We ran scalar-relativistic ωB97M-V on an isolated Re⁰–Hg⁰ atom pair (lowest electronic state found, relative to the separate atoms) (remark: not checked against measurements) and found that its potential energy of interaction with the atoms 0.45 Å apart is 7879.6 eV, its potential energy of interaction with the atoms 0.5 Å apart is 5491.5 eV, its potential energy of interaction with the atoms 0.6 Å apart is 2818.8 eV, its potential energy of interaction with the atoms 0.7 Å apart is 1564.4 eV, its potential energy of interaction with the atoms 0.8 Å apart is 906.9 eV and its potential energy of interaction with the atoms 0.9 Å apart is 543.1 eV.